Calculated properties

In the lab, VC (Fm-3m) shows a formation enthalpy of -102.6 kJ/mol (298 K). Within DFT (r2SCAN), rock-salt vanadium monocarbide [Fm3̄m] is found to have a formation energy from the elements of -0.53 eV atom⁻¹.